{"compound": "Fe2Cl3F", "space_group": "C2/m", "method": "r2SCAN+U+rVV10", "electron mass (along b) [m_e]": 22}
{"compound": "GeRb₂Se₂Te", "space_group": "No. 12", "method": "r2SCAN+rVV10", "electron mass (along b) [m_e]": 0.82, "electron mass (at 3° from the normal to the ab plane) [m_e]": 0.89, "electron mass (at 3° from a) [m_e]": 1.4}
{"compound": "Rh₂Sb₂VY", "space_group": "No. 31", "method": "DFT (r2SCAN)", "electron mass (along a) [m_e]": 1.1, "electron mass (along c) [m_e]": 1.2, "electron mass (along b) [m_e]": 13}
{"compound": "C₁₀H₇F₃O₃", "space_group": "No. 2", "method": "r2SCAN+rVV10", "electron mass (at 2° from [1−10]) [m_e]": 3.8, "electron mass (at 19° from [110]) [m_e]": 6.2}
{"compound": "NiS₃SnZr", "space_group": "No. 11", "method": "r2SCAN+rVV10", "electron mass (along b) [m_e]": 0.70, "electron mass (at 7° from the normal to the bc plane) [m_e]": 1.2, "electron mass (at 7° from c) [m_e]": 1.5}
{"compound": "C₇H₈KNO₃", "space_group": "No. 14", "method": "r2SCAN+rVV10", "electron mass (along b) [m_e]": 21, "electron mass (at 3° from the normal to the ab plane) [m_e]": 25}
{"compound": "Cu₅Na₂O₁₄Si₄", "space_group": "No. 2", "method": "DFT (r2SCAN)", "electron mass (at 35° from the normal to the ab plane) [m_e]": 5.1, "electron mass (at 25° from a) [m_e]": 43}
{"compound": "CH₄LiN₃", "space_group": "No. 14", "method": "r2SCAN+rVV10", "electron mass (along b) [m_e]": 0.71, "electron mass (at 10° from c) [m_e]": 0.76, "electron mass (at 10° from the normal to the bc plane) [m_e]": 2.0}
{"compound": "Ag₂P₂Th", "space_group": "No. 164", "method": "DFT (r2SCAN)", "electron mass (in the ab plane) [m_e]": 1.0, "electron mass (along c) [m_e]": 0.51}
{"compound": "Br₆TiU", "space_group": "No. 12", "method": "r2SCAN+U+rVV10", "electron mass (along [101]) [m_e]": 0.79, "electron mass (along b) [m_e]": 46}
{"compound": "Ni₅Sb₅Ta₃", "space_group": "No. 5", "method": "DFT (r2SCAN)", "electron mass (at 14° from c) [m_e]": 0.49, "electron mass (along b) [m_e]": 0.68, "electron mass (at 14° from the normal to the bc plane) [m_e]": 4.0}
{"compound": "Cl₈Fe₂Sb", "space_group": "No. 12", "method": "r2SCAN+U+rVV10", "electron mass (at 27° from c) [m_e]": 2.3, "electron mass (along b) [m_e]": 5.0, "electron mass (at 6° from [101]) [m_e]": 13}